Relaxed structures from a DFT study of interstitial Ag at the perfect screw dislocation in ZnS (F-43m)

They can include metastable forms and reference structures, such as a clean host or a free molecule. Learned potentials proposed many of the starting structures, and made any amorphous part.

The defect in the dipole's cell (AgS288Zn288, charge -1), relaxed in r2SCAN:
577
Lattice="20.1315 -18.6379 1.9058 19.5898 18.6379 -1.9058 0 0 15.2456" pbc="T T T"
Zn 13.935 9.695 -0.779
S 13.928 12.022 -0.828
Zn 27.172 9.757 -0.706
Zn 24.969 6.633 -0.579
S 18.365 8.893 -0.596
S 24.973 8.968 -0.576
Zn 16.129 12.778 -0.572
S 22.773 5.837 -0.505
Zn 18.36 6.564 -0.54
Zn 20.557 9.695 -0.529
S 20.56 12.024 -0.458
Zn 22.747 12.828 -0.45
S 16.096 15.096 -0.389
S 22.717 15.157 -0.247
Zn 18.272 15.891 -0.227
S 1.889 -0.394 0.146
Zn 37.109 0.33 0.223
Zn 4.061 0.424 0.205
Zn 11.927 -2.742 0.402
S 34.932 -0.48 0.41
S 8.485 -0.343 0.397
S 4.028 2.747 0.446
S 29.554 -3.482 0.484
Zn 6.217 3.537 0.614
Zn 29.622 -5.798 0.712
S 6.223 5.864 0.659
Zn 32.65 3.54 0.824
Zn 31.738 -2.641 0.855
S 32.684 5.866 0.884
Zn 8.432 6.618 0.87
Zn 10.632 9.743 0.899
Zn 9.792 -5.755 1.14
S 10.66 2.685 1.059
S 12.851 5.787 1.095
Zn 28.27 6.654 1.12
S 15.051 8.896 1.138
Zn 10.647 0.359 1.156
S 30.429 2.861 1.205
Zn 15.053 6.567 1.242
S 28.275 8.989 1.18
S 7.588 -6.544 1.318
Zn 12.87 3.452 1.26
S 26.074 5.87 1.321
Zn 17.253 9.668 1.296
Zn 23.866 9.733 1.342
S 17.258 11.992 1.326
S 9.813 -3.421 1.362
S 17.29 2.674 1.443
Zn 26.073 3.536 1.42
S 19.476 5.799 1.375
Zn 21.67 6.601 1.399
S 21.673 8.933 1.373
S 23.867 12.067 1.437
S 23.883 2.737 1.533
Zn 19.485 3.469 1.511
Zn 19.444 12.79 1.451
Zn 5.304 -2.661 1.619
S 15.137 -0.461 1.569
Zn 30.264 0.594 1.65
S 19.424 15.115 1.641
Zn 17.325 0.345 1.663
Zn 21.598 15.929 1.682
S 21.731 -0.398 1.769
S 28.176 -0.347 1.794
Zn 23.914 0.409 1.762
S 19.659 -3.521 2.059
Zn 15.262 -2.766 2.075
Zn 21.847 -2.719 2.081
S 5.19 -0.356 2.083
S 38.3 -0.432 2.073
Zn 0.756 0.377 2.068
S 26.256 -3.468 2.215
Zn 19.729 -15.177 2.336
S 24.117 -6.587 2.346
Zn 19.705 -5.847 2.286
S 13.089 -3.554 2.315
Zn 28.452 -2.642 2.323
Zn 7.354 0.456 2.303
S 17.539 -15.976 2.415
S 19.732 -12.841 2.443
Zn 21.925 -12.043 2.443
S 21.931 -9.71 2.423
S 17.514 -6.642 2.352
Zn 26.319 -5.794 2.443
Zn 33.746 0.373 2.443
Zn 17.52 -8.972 2.458
Zn 24.129 -8.916 2.481
S 7.34 2.772 2.529
Zn 15.317 -12.08 2.573
S 15.323 -9.745 2.604
Zn 13.107 -5.869 2.563
S 33.808 2.715 2.639
S 28.56 -9.687 2.655
S 30.751 -6.564 2.654
S 9.543 5.821 2.804
Zn 31.582 6.649 2.816
S 11.738 8.926 2.829
Zn 10.895 -8.902 2.898
Zn 32.943 -5.73 2.927
S 32.875 -3.401 2.893
Zn 9.543 3.489 2.918
S 13.936 12.037 2.935
S 10.901 -6.564 3.003
Zn 11.748 6.594 2.97
Zn 13.938 9.71 3.009
Zn 29.303 3.666 3.08
S 29.353 5.972 3.05
Zn 27.175 9.767 3.113
S 11.818 -0.516 3.213
S 13.975 2.652 3.198
S 16.165 5.778 3.164
Zn 24.973 6.641 3.236
S 18.368 8.894 3.207
S 24.976 8.976 3.24
Zn 16.14 12.771 3.22
Zn 6.474 -5.777 3.252
S 31.635 -0.266 3.266
Zn 16.173 3.446 3.321
S 22.778 5.842 3.31
Zn 18.364 6.565 3.266
Zn 20.56 9.696 3.279
Zn 35.068 -2.737 3.414
Zn 8.603 -2.613 3.415
Zn 13.994 0.312 3.425
S 20.594 2.707 3.436
S 27.148 2.8 3.353
Zn 22.786 3.509 3.433
S 20.56 12.026 3.351
Zn 22.749 12.829 3.359
S 16.139 15.084 3.371
S 6.435 -3.44 3.479
S 18.445 -0.423 3.604
S 22.719 15.159 3.563
Zn 18.308 15.888 3.561
S 24.959 -0.37 3.719
Zn 20.632 0.38 3.656
Zn 27.103 0.474 3.655
Zn 18.555 -2.741 3.945
S 1.921 -0.39 3.927
S 16.373 -3.543 4.001
S 22.957 -3.49 4.017
Zn 37.185 0.336 4.024
Zn 4.087 0.429 4.003
Zn 25.151 -2.685 4.087
S 35.019 -0.476 4.14
S 20.857 -15.931 4.225
S 20.814 -6.613 4.204
Zn 23.009 -5.816 4.233
Zn 11.929 -2.737 4.215
S 8.486 -0.342 4.206
Zn 16.424 -15.188 4.345
Zn 23.044 -15.127 4.261
Zn 20.826 -8.943 4.323
Zn 16.412 -5.866 4.254
S 29.621 -3.388 4.281
S 4.037 2.751 4.254
S 23.046 -12.795 4.35
Zn 18.627 -12.071 4.358
S 18.631 -9.736 4.361
S 25.251 -9.67 4.401
S 27.456 -6.549 4.375
Zn 6.224 3.542 4.423
S 16.43 -12.849 4.46
Zn 25.243 -12.001 4.456
Zn 14.22 -8.963 4.524
Zn 27.457 -8.883 4.532
S 14.22 -6.637 4.46
Zn 29.665 -5.727 4.523
S 6.226 5.868 4.469
Zn 32.7 3.516 4.583
Zn 31.724 -2.335 4.734
S 32.704 5.853 4.68
Zn 8.435 6.62 4.679
Zn 10.635 9.736 4.704
S 12.002 -9.659 4.791
S 10.661 2.685 4.869
S 30.447 2.947 4.949
S 12.851 5.784 4.902
S 15.05 8.891 4.929
Zn 9.795 -5.748 4.955
Zn 10.648 0.359 4.966
Zn 30.395 0.677 4.999
Zn 15.053 6.563 5.043
Zn 28.255 6.696 4.989
S 28.271 9.021 5.017
S 7.59 -6.533 5.134
Zn 12.87 3.45 5.069
Zn 17.252 9.66 5.1
S 17.259 11.982 5.125
S 9.814 -3.415 5.176
S 19.474 5.806 5.188
S 26.066 5.895 5.152
Zn 21.669 6.605 5.213
S 21.669 8.938 5.187
Zn 23.865 9.737 5.158
S 17.289 2.679 5.253
Zn 19.484 3.475 5.325
Zn 26.061 3.565 5.263
S 23.862 12.071 5.254
Zn 19.441 12.791 5.261
Zn 5.308 -2.662 5.43
S 15.137 -0.457 5.383
S 23.879 2.749 5.36
S 28.288 -0.288 5.517
Zn 17.324 0.35 5.478
S 19.427 15.116 5.453
Zn 21.6 15.93 5.494
S 21.727 -0.392 5.597
Zn 23.904 0.423 5.614
S 38.404 -0.433 5.836
S 19.662 -3.516 5.874
Zn 15.263 -2.761 5.889
Zn 21.85 -2.713 5.897
S 5.193 -0.355 5.894
Zn 0.837 0.392 5.857
S 26.299 -3.438 6.026
Zn 19.741 -15.167 6.148
Zn 19.709 -5.842 6.098
S 13.09 -3.548 6.129
Zn 28.5 -2.602 6.12
Zn 33.759 0.328 6.069
Zn 7.357 0.454 6.114
S 17.554 -15.967 6.214
S 21.941 -9.699 6.235
S 17.519 -6.636 6.164
S 24.135 -6.571 6.156
S 19.742 -12.831 6.254
Zn 21.936 -12.033 6.255
Zn 17.528 -8.966 6.27
Zn 24.14 -8.902 6.291
Zn 26.339 -5.772 6.251
S 7.339 2.77 6.34
Zn 15.328 -12.068 6.385
S 15.329 -9.736 6.416
Zn 13.11 -5.862 6.379
S 33.816 2.673 6.416
S 28.563 -9.686 6.462
S 30.771 -6.573 6.454
S 31.614 -0.453 6.509
S 9.54 5.815 6.614
Zn 31.599 6.615 6.624
S 11.734 8.908 6.637
Zn 10.895 -8.882 6.731
Zn 32.985 -5.799 6.737
S 32.991 -3.493 6.701
Zn 9.542 3.484 6.729
S 10.902 -6.549 6.824
Zn 11.745 6.58 6.78
Zn 13.944 9.659 6.82
S 13.949 11.975 6.757
Zn 29.348 3.613 6.909
S 29.372 5.93 6.872
S 11.813 -0.516 7.026
S 13.972 2.652 7.009
S 16.16 5.779 6.972
S 18.357 8.901 7.023
Zn 27.17 9.77 6.952
Zn 16.145 12.732 7.03
Zn 6.471 -5.777 7.071
Zn 16.169 3.447 7.132
S 22.772 5.848 7.129
Zn 18.357 6.571 7.079
Zn 24.965 6.649 7.069
S 24.97 8.982 7.061
Zn 20.551 9.7 7.092
Zn 35.151 -2.793 7.199
Zn 8.597 -2.614 7.232
Zn 13.989 0.312 7.237
S 27.174 2.796 7.163
S 20.547 12.03 7.168
Zn 22.738 12.831 7.175
S 16.164 15.04 7.173
S 6.428 -3.44 7.298
S 20.591 2.712 7.253
Zn 22.781 3.517 7.258
S 18.443 -0.421 7.42
Zn 27.21 0.465 7.427
S 22.704 15.161 7.386
Zn 18.311 15.894 7.377
S 25.036 -0.356 7.524
Zn 20.629 0.384 7.481
S 35.197 -0.485 7.667
S 1.933 -0.389 7.748
S 16.373 -3.545 7.814
S 22.975 -3.48 7.825
Zn 18.553 -2.74 7.758
Zn 4.096 0.428 7.82
Zn 37.325 0.364 7.765
Zn 25.171 -2.676 7.893
S 20.875 -15.922 8.034
S 20.822 -6.608 8.015
Zn 23.018 -5.808 8.041
Zn 11.926 -2.738 8.028
S 8.478 -0.343 8.024
Zn 16.429 -15.205 8.148
Zn 23.058 -15.118 8.072
Zn 20.829 -8.939 8.134
Zn 16.411 -5.868 8.067
S 29.686 -3.442 8.079
S 4.037 2.75 8.068
S 23.051 -12.789 8.162
Zn 18.628 -12.071 8.168
S 18.634 -9.736 8.172
S 25.25 -9.671 8.212
S 27.453 -6.563 8.183
Zn 6.223 3.536 8.236
S 16.433 -12.86 8.267
Zn 25.247 -12.001 8.267
Zn 14.219 -8.971 8.338
Zn 27.456 -8.895 8.342
S 14.219 -6.643 8.273
Zn 29.661 -5.766 8.318
S 6.222 5.861 8.281
Zn 32.725 3.445 8.387
Zn 30.517 0.432 8.519
S 32.707 5.79 8.486
Zn 8.43 6.605 8.492
Zn 10.624 9.698 8.517
S 12.006 -9.686 8.602
Zn 31.953 -2.804 8.644
S 10.657 2.681 8.682
S 30.505 2.74 8.71
S 12.848 5.778 8.717
Zn 9.792 -5.747 8.775
Zn 10.641 0.356 8.78
Zn 28.277 6.641 8.818
S 15.048 8.877 8.756
S 28.276 8.978 8.833
Zn 12.867 3.445 8.882
Zn 15.052 6.551 8.86
Zn 17.244 9.666 8.923
S 7.586 -6.532 8.956
S 9.811 -3.415 8.992
S 19.465 5.807 8.999
S 26.072 5.876 8.967
Zn 21.659 6.608 9.028
S 21.661 8.94 8.999
Zn 23.855 9.739 8.975
S 17.241 11.991 8.966
S 17.282 2.679 9.066
Zn 19.476 3.477 9.138
Zn 26.081 3.545 9.077
S 23.856 12.072 9.066
Zn 19.427 12.796 9.081
Zn 5.294 -2.663 9.249
S 15.131 -0.461 9.195
S 23.891 2.744 9.17
S 28.399 -0.332 9.301
Zn 17.316 0.349 9.291
S 19.396 15.121 9.289
Zn 21.574 15.93 9.318
S 21.756 -0.389 9.404
Zn 23.947 0.416 9.417
S 32.05 -0.734 9.643
Zn 34.135 0.273 9.563
S 19.666 -3.517 9.682
Zn 15.259 -2.766 9.701
Zn 21.854 -2.712 9.703
S 5.179 -0.358 9.721
S 38.398 -0.428 9.657
Zn 0.831 0.388 9.677
S 26.315 -3.448 9.826
Zn 19.708 -5.844 9.907
S 13.086 -3.557 9.94
Zn 28.526 -2.638 9.882
Zn 7.345 0.449 9.934
S 17.571 -15.957 10.022
Zn 19.756 -15.157 9.959
S 21.94 -9.697 10.047
S 17.517 -6.644 9.975
S 24.135 -6.572 9.966
S 19.745 -12.825 10.066
Zn 21.938 -12.029 10.067
Zn 17.521 -8.975 10.08
Zn 24.139 -8.903 10.102
Zn 26.34 -5.78 10.058
Zn 36.009 3.42 10.061
Zn 15.322 -12.094 10.194
S 15.324 -9.757 10.227
Zn 13.105 -5.873 10.192
S 33.836 2.583 10.222
S 7.335 2.765 10.155
S 28.551 -9.704 10.274
S 30.753 -6.617 10.268
S 9.536 5.808 10.428
Zn 31.593 6.562 10.427
Zn 10.895 -8.909 10.541
Zn 9.538 3.477 10.544
S 11.731 8.899 10.457
S 10.9 -6.571 10.634
Zn 32.989 -5.966 10.591
S 33.026 -3.687 10.62
Zn 11.742 6.571 10.596
S 13.957 11.936 10.625
Zn 29.424 3.418 10.72
S 29.396 5.786 10.668
Zn 13.948 9.625 10.662
S 11.81 -0.52 10.838
S 13.969 2.65 10.823
S 16.155 5.777 10.793
S 18.355 8.898 10.839
Zn 27.168 9.759 10.752
Zn 6.464 -5.774 10.886
Zn 16.166 3.445 10.947
S 22.768 5.842 10.935
Zn 18.353 6.569 10.894
Zn 24.963 6.638 10.874
S 24.968 8.973 10.867
Zn 20.547 9.7 10.906
Zn 16.132 12.76 10.879
Zn 35.186 -2.855 10.989
Zn 8.595 -2.614 11.044
Zn 13.986 0.309 11.05
S 27.196 2.745 10.965
S 20.546 12.03 10.98
Zn 22.736 12.831 10.987
S 6.425 -3.439 11.111
S 20.589 2.707 11.058
Zn 22.78 3.51 11.06
S 16.1 15.075 11.074
S 18.444 -0.426 11.225
Zn 27.295 0.422 11.218
S 22.703 15.16 11.196
Zn 18.264 15.886 11.216
S 25.084 -0.367 11.324
Zn 20.632 0.379 11.278
S 35.211 -0.595 11.413
S 16.37 -3.553 11.624
S 22.973 -3.486 11.63
Zn 18.551 -2.745 11.566
S 1.892 -0.39 11.589
Zn 37.278 0.343 11.606
Zn 4.064 0.422 11.645
Zn 25.171 -2.687 11.689
S 20.815 -6.613 11.825
Zn 23.011 -5.814 11.85
Zn 11.924 -2.742 11.838
S 8.477 -0.345 11.838
S 20.868 -15.924 11.851
Zn 23.052 -15.122 11.886
Zn 20.821 -8.945 11.945
Zn 16.405 -5.878 11.877
S 29.633 -3.448 11.895
S 4.029 2.745 11.882
S 23.047 -12.793 11.975
Zn 18.62 -12.079 11.98
S 18.626 -9.743 11.984
S 25.244 -9.678 12.024
S 27.444 -6.572 11.994
Ag 32.764 -0.381 11.99
Zn 6.217 3.533 12.049
S 16.427 -12.875 12.08
Zn 25.243 -12.007 12.08
Zn 14.209 -8.994 12.148
S 14.214 -6.662 12.083
Zn 29.656 -5.784 12.128
S 6.22 5.859 12.094
Zn 27.451 -8.904 12.154
Zn 32.668 3.359 12.215
S 32.693 5.732 12.292
Zn 8.429 6.607 12.304
Zn 10.625 9.715 12.329
S 12 -9.731 12.408
Zn 31.823 -2.734 12.392
S 10.656 2.68 12.496
S 12.847 5.779 12.534
Zn 9.79 -5.756 12.581
Zn 10.641 0.355 12.593
S 30.496 2.557 12.599
Zn 28.285 6.609 12.573
S 15.051 8.876 12.596
S 28.278 8.953 12.621
Zn 12.866 3.446 12.697
Zn 15.052 6.55 12.685
Zn 17.249 9.662 12.741
S 7.586 -6.543 12.761
S 9.81 -3.422 12.799
S 19.467 5.802 12.809
S 26.076 5.854 12.761
Zn 21.66 6.604 12.836
S 21.663 8.936 12.807
Zn 23.857 9.735 12.78
S 17.251 11.986 12.785
S 17.283 2.675 12.876
Zn 19.477 3.472 12.946
Zn 26.086 3.519 12.867
S 23.861 12.069 12.872
Zn 19.434 12.793 12.896
S 15.133 -0.464 13.004
S 23.89 2.732 12.968
Zn 5.292 -2.662 13.059
Zn 30.613 0.098 13.101
Zn 17.319 0.345 13.097
S 19.401 15.117 13.099
Zn 21.578 15.927 13.128
S 21.752 -0.397 13.201
S 28.338 -0.403 13.173
Zn 23.944 0.403 13.195
S 19.662 -3.524 13.491
Zn 15.258 -2.77 13.51
Zn 21.851 -2.72 13.509
S 5.177 -0.358 13.531
S 38.295 -0.435 13.537
Zn 0.752 0.372 13.519
S 26.262 -3.485 13.639
Zn 19.701 -5.852 13.719
S 13.086 -3.562 13.749
Zn 28.459 -2.701 13.738
Zn 7.343 0.452 13.745
Zn 19.73 -15.171 13.773
S 17.51 -6.653 13.786
S 24.114 -6.591 13.777
S 17.542 -15.976 13.85
S 19.732 -12.838 13.879
Zn 21.926 -12.042 13.879
S 21.928 -9.711 13.858
Zn 17.509 -8.987 13.893
Zn 24.126 -8.92 13.914
Zn 26.317 -5.812 13.871
Zn 35.982 3.403 13.89
Zn 15.3 -12.12 14.005
S 15.313 -9.778 14.039
Zn 13.103 -5.878 13.998
S 7.336 2.769 13.967
S 28.552 -9.701 14.087
S 30.741 -6.595 14.087
S 33.752 2.707 14.153
S 9.54 5.818 14.241
Zn 31.588 6.577 14.213
Zn 10.891 -8.918 14.337
S 32.94 -3.552 14.343
Zn 33.326 0.395 14.28
S 11.732 8.924 14.27
S 10.898 -6.58 14.438
Zn 32.957 -5.865 14.376
Zn 9.539 3.485 14.355
Zn 11.744 6.591 14.408
Zn 29.393 3.48 14.463
S 29.382 5.832 14.459
S 11.816 -0.52 14.649
S 13.972 2.649 14.635
S 16.163 5.773 14.609
Zn 6.467 -5.775 14.69
S 27.183 2.743 14.771
Zn 16.17 3.442 14.76
S 6.431 -3.44 14.915
Zn 35.067 -2.733 14.877
Zn 8.6 -2.614 14.85
Zn 13.991 0.309 14.86
S 20.591 2.703 14.865
Zn 22.782 3.505 14.861
S 18.444 -0.428 15.033
Zn 27.211 0.416 15.035
S 25.022 -0.381 15.13
Zn 20.632 0.375 15.08
S 31.366 -0.461 15.256
S 16.371 -3.552 15.434
S 22.955 -3.496 15.445
Zn 18.552 -2.747 15.376
Zn 25.149 -2.698 15.509
S 20.808 -6.62 15.637
S 20.852 -15.936 15.661
Zn 23.039 -15.134 15.696
Zn 16.405 -5.876 15.687
Zn 23.004 -5.823 15.665
S 23.039 -12.803 15.786
Zn 18.608 -12.087 15.793
S 18.62 -9.75 15.796
S 25.236 -9.688 15.836
Zn 20.815 -8.952 15.757
S 27.419 -6.59 15.81
S 16.413 -12.883 15.896
Zn 25.236 -12.016 15.891
S 14.214 -6.656 15.893
Zn 14.209 -8.987 15.954
Zn 27.442 -8.916 15.968
S 11.999 -9.716 16.21
